Calculated properties

a-SiO2 (4.1 OH/nm²), reaction O-H* + AlMe2(OiPr) → O-AlMe2* + iPrOH (AlMe2(OiPr) = isopropoxodimethylaluminium) at a full inhibitor layer of (dimethylamino)trimethylsilane (bound by SiMe3(NMe2) + H* → SiC3H9* + C2H7N; 2.8 per nm²), 1.45 nm² cell
functional: r²SCAN+rVV10
remark: not checked against measurements; one patch of a glass that a learned potential made; the slab has a lower form
transition-state energy relative to the separated reactants: 0.06 eV
energy barrier with respect to the adsorbed state: 0.73 eV
reaction energy to the adsorbed products, relative to the separated reactants: -0.62 eV
ΔE, separated reactants → separated products: -0.40 eV

a-Si3N4 surface bearing 4.3 NH2 groups and 4.3 NH groups per nm², reaction [C2H3O2]* + Ru(dmpd)2 → dmpd* + [C2H3O2]Ru(dmpd) (Ru(dmpd)2 = bis(2,4-dimethylpentadienyl)ruthenium) at a full inhibitor layer of acetic acid (bound by AcOH + NH2* → C2H3O2* + NH3; 4.3 per nm²), less one molecule per cell,, 1.16 nm² cell
functional: rev-vdW-DF2//r²SCAN+rVV10
remark: not checked against measurements; from a constrained structure, not a true saddle; its edge-sharing tetrahedra may be unusually reactive; one patch of a glass that a learned potential made; the slab has a lower form
transition-state energy relative to the separated reactants: 3.79 eV
energy barrier with respect to the adsorbed state: 4.50 eV

clean (0001) surface of ruthenium, reaction Ru(tmm)(CO)3 → Ru(tmm)(CO)2* + CO* (Ru(tmm)(CO)3 = tricarbonyl(trimethylenemethane)ruthenium) at a full inhibitor layer of ethanol (bound by EtOH → C2H5O* + ½ H2; 5.7 per nm²), less one molecule per cell,, 1.57 nm² cell
functional: r²SCAN+rVV10
remark: not checked against measurements; the inhibitors move aside, over an unknown barrier; the top may be a constrained point on the way into the layer
transition-state energy relative to the separated reactants: 0.12 eV
ETS(inhibited) − ETS(uninhibited), each at its best site: 4.05 eV